formula, symmetry, method, result
Ni2Y2Ge, #71, r2SCAN, bulk elastic modulus 105 GPa
Mn2NaO4, #166, r2SCAN, largest atomic magnetic moment 3.98 μB; magnetization 0.31 T; abs(P(EF)) 14 %; energy change from FM to the most stable non-FM ordering -46.7 meV per magnetic atom
Fe4MnLiO8, #12, PBE+U, net magnetization 0.29 μB/atom
LaO, #164, PBE, average volume per atom 23.9 Å3/atom